Calculated properties

rhombohedral Pt3B2 in R-3c; DFT-PBEsol; density of electronic states g(E) within roughly 0.2 eV on either side of the Fermi level 0.143 states/eV per atom; Hill shear modulus 90.89 GPa; Hill-averaged Young's modulus 245.1 GPa; C11 403.7 GPa; C12 235.9 GPa; C13 232.1 GPa
tetragonal Co2PtPdSi2 in P4mm, +0.75% [110] uniaxial strain; DFT-HSE06; density of electronic states g(E) within roughly 0.2 eV on either side of the Fermi level 0.348 states/eV per atom; E_strain 0.582 meV/atom; tension-positive uniaxial stress 2.060 GPa
Sc2TaC2 in C2/c; DFT-r2SCAN; density of electronic states g(E) within roughly 0.2 eV on either side of the Fermi level 0.357 states/eV per atom
tetragonal Mg5Au in P4/mmm, in the Mg5Ni lattice; SCAN; density of electronic states g(E) within roughly 0.2 eV on either side of the Fermi level 0.366 states/eV per atom
LaCo2Al in R-3m, on the lattice of LaPd2Al; AM05+SOC; density of electronic states g(E) within roughly 0.2 eV on either side of the Fermi level 1.313 states/eV per atom; maximum site-projected spin moment 0.913 μB; maximum absolute m_orb over all atomic sites 0.057 μB
SrCaAuZn in Amm2; r2SCAN+SOC; density of electronic states g(E) within roughly 0.2 eV on either side of the Fermi level 0.612 states/eV per atom; average Fermi velocity 4.392 10⁵ m/s
TaWNb2C4 in Pmm2; r2SCAN-L; density of electronic states g(E) within roughly 0.2 eV on either side of the Fermi level 0.664 states/eV per atom
rhombohedral Cu2In in R3m; DFT-PBEsol (remark: doubtful); density of electronic states g(E) within roughly 0.2 eV on either side of the Fermi level 0.335 states/eV per atom; average Fermi velocity 8.722 10⁵ m/s